Calculated properties

[r²SCAN+rVV10] AsHgNa in P2_1/m: magnetic moment per atom = 0.00 μB per atom
[rev-vdW-DF2] InLaTe2 in I4_1/amd: calculated lowest direct bandgap = 0.71 eV
[DFT-r2SCAN] Y2MgAl4TiO12 in Pm: formation energy from the elements = -3.38 eV per atom
[DFT-r2SCAN] InAlO in R-3m: formation energy from the elements = -1.49 eV per atom
[DFT-r2SCAN] FeNi2Pt2 in P4/m, (111) face: workfunction = 4.71 eV
[r²SCAN+U+rVV10] Mg2MnSnO6 in Ibca: theoretical density = 5.00 g/cm^3, formation energy ΔEcp relative to the most competing phases = 63 meV per atom
[r²SCAN+U] CrFe2LuO6 in P1: magnetic moment per atom = 0.12 μB per atom
[r²SCAN+rVV10] CoGeS4 in P2: V/N = 18.8 A^3/atom
[r²SCAN+rVV10] AsGeSe in Pnna, NM calculation: calculated lowest direct bandgap = 1.90 eV
[DFT-r2SCAN] body-centered tetragonal NbO2 in I4_1/a, (100) face: workfunction = 3.89 eV
[DFT-r2SCAN] CuHf2O5 in P-1: V/N = 12.6 A^3/atom
[DFT-r2SCAN] YMn3Co2 in Cmmm: formation energy from the elements = -0.06 eV per atom